crystal, system, theory, remark, result
amorphous SiO2 surface bearing 4.1 OH groups per nm², "reaction [C11H19O2]* + HfCl4 → Cl* + [C11H19O2]HfCl3 at a full inhibitor layer of 2,2,6,6-tetramethyl-3,5-heptanedione (enol) (bound by Hthd + OH* → C11H19O2* + H2O; 1.4 per nm²), in-plane cell area 1.45 nm²", ωB97M-V//r2SCAN+rVV10, not checked against measurements; an unconfirmed saddle; one patch of a glass that a learned potential made; the reference layer relaxed to a lower form; the slab has a lower form, saddle-point energy relative to the isolated reactants 1.15 eV; activation energy from the adsorbed state 2.28 eV
bare (0001) face of ruthenium, "reaction HfCp2Cl2 → Hf(C5H5)2Cl* + Cl* (HfCp2Cl2 = dichlorobis(cyclopentadienyl)hafnium) at a full inhibitor layer of acetic acid (bound by AcOH → C2H3O2* + ½ H2; 7.6 per nm²), in-plane cell area 1.57 nm²", r2SCAN+rVV10, "not checked against measurements; a surface atom is drawn up, over an unknown barrier; an inhibitor lifts off the surface, over an unknown barrier; from a constrained structure, not a true saddle; includes a rearrangement of the surface; the inhibitors move aside, over an unknown barrier", "saddle-point energy relative to the isolated reactants 3.93 eV; activation energy from the adsorbed state 4.40 eV; inhibitor-induced shift in transition-state energy (inhibited minus uninhibited surface, each at its best site) 6.18 eV"